| compound | symmetry | system | theory | remark | result |
|---|---|---|---|---|---|
| Ca₃Pt₈Sb | #160 | - | r2SCAN meta-GGA | - | 400–700 nm absorption cross section per volume of a sphere in water in the small-particle limit 15 μm²/μm³; 700–1350 nm absorption cross section per volume of a sphere in water in the small-particle limit 5.5 μm²/μm³ |
| Ca₂MnZn₃Ge₄ | #115 | - | r2SCAN meta-GGA | - | formation enthalpy -0.4 eV/atom |
| Fr₂PdSe₂ | #71 | - | r2SCAN+rVV10 | - | energy separation between the two highest valence bands 0.41 eV |
| MgPd₉Al₂ | #123 | - | r2SCAN meta-GGA | metallic, and in good metals electrons carry most of the heat | B/G 3.62; longitudinal sound velocity vL 4.83 km s⁻¹; transverse sound velocity 2.17 km s⁻¹; average acoustic velocity 2.45 km s⁻¹; Debye temperature (ΘD) 297 K; amorphous limit of the lattice thermal conductivity 0.85 W/(m·K) |
| Ba2CoTaO6 | I4/mmm | - | r2SCAN+U | - | distance between the nearest cobalt and oxygen atoms 1.91 Å; distance between the nearest tantalum and oxygen atoms 1.98 Å; distance between the nearest barium and oxygen atoms 2.85 Å |
| C7H9ClN4O | P-1 | - | r2SCAN+rVV10 | - | 2p orbital population per C atom (occupied states) 2.4; occupied C 2p band center relative to the valence band maximum -5.49 eV; 1s orbital population per H atom (occupied states) 0.6; occupied H 1s band center relative to the valence band maximum -5.77 eV; 2p orbital population per O atom (occupied states) 4.7; occupied O 2p band center relative to the valence band maximum -2.94 eV |
| SrCo₂Sb₂ | #139 | - | r2SCAN meta-GGA | - | unscreened Drude plasma frequency ħω_p 3.92 eV; lowest principal unscreened plasma frequency 3.75 eV; lowest plasmon frequency 15.22 eV; fraction of incident sunlight absorbed by an opaque specimen 52 %; fraction of daylight transmitted by a 10-nm-thick film 38 %; hyperbolic bandwidth 0.00 eV |
| Li4NpTa3N8 | R-3m | - | r2SCAN meta-GGA | - | magnetic polarization J 0.13 T; P(EF) 100 % |
| RhPt₆Cu | #123 | - | r2SCAN meta-GGA | - | modulus of elasticity in shear 86.1 GPa; elastic modulus (E) 232 GPa; transverse contraction ratio 0.35; ρ_calc 18.9 g/cm^3; bulk modulus of elasticity 253 GPa; universal anisotropy index A^U 0.29 |
| YTaNi₂Sn₂ | #31 | tin-119 Mössbauer spectra | r2SCAN meta-GGA | - | average isomer shift relative to CaSnO₃ or SnO₂ 1.54 mm/s |
| CsRbPaO₄ | #107 | - | HSE06 hybrid DFT | - | computed min. direct gap 0.84 eV |
| ScFe₅Al₇ | #44 | - | r2SCAN meta-GGA | - | plasma energy 3.04 eV; rms band velocity at the Fermi level 3.87 ×10⁵ m/s; ρλ 22.6 ×10⁻¹⁶ Ω m²; lowest plasma frequency ωp 2.17 eV; Drude plasma energy (maximum over directions) 3.87 eV; ρ0λ along the best axis 15.3 ×10⁻¹⁶ Ω m² |
| SrV₃O₉ | #20 | - | r2SCAN meta-GGA | - | formation enthalpy -2.5 eV/atom |
| Ba₂Zn₅Sn | #63 | - | r2SCAN meta-GGA | - | EFG Vzz (Sn) -9.88 ×10²¹ V/m²; EFG asymmetry parameter η at the Sn site 0.27 |
| LaZn7 | Immm | - | r2SCAN meta-GGA | - | absorptive part of the interband relative permittivity at 3 eV 12; absorptive part of the interband relative permittivity at 5 eV 7.4 |
| Cs2MnSiO4 | Cmc21 | - | r2SCAN+U | - | hole effective mass along a 0.94 mₑ |
| LiMg2ScSe4 | P2/m | - | r2SCAN meta-GGA | - | conduction-band effective mass along b 0.42 mₑ; effective mass of electrons in the [101] direction 0.55 mₑ; effective mass of electrons in the [101̄] direction 10 mₑ |
| ordered IrGa₀.₂Al₀.₈ | #123 | - | r2SCAN meta-GGA | - | absorptive part of the interband relative permittivity at 3 eV 12; absorptive part of the interband relative permittivity at 5 eV 8.0 |
| BaNiMo₂O₈ | #148 | - | r2SCAN+U | - | 5p orbital population per Ba atom (occupied states) 5.9; occupied Ba 5p band center relative to the valence band maximum -11.02 eV; 3d orbital population per Ni atom (occupied states) 8.1; occupied Ni 3d band center relative to the valence band maximum -2.07 eV; 4d orbital population per Mo atom (occupied states) 3.4; occupied Mo 4d band center relative to the valence band maximum -3.97 eV |
| LaAg2SbSe4 | Imma | - | r2SCAN meta-GGA | - | bandgap (r2SCAN, SOC not included) 0.37 eV |
| NbFeNi14 | P4/mmm | - | r2SCAN meta-GGA | - | magnetic moment 0.7 μ_B/atom |
| La₄B₃C₄ | #10 | - | r2SCAN meta-GGA | - | DOS at the Fermi level 0.18 per eV per atom |
| CaLaMo₂O₆ | #6 | - | HSE06 hybrid DFT | - | computed min. direct gap 1.44 eV |
| Ni₁₇S₁₈ | #166 | - | r2SCAN meta-GGA | - | magnetic moment 0.0 μ_B/atom |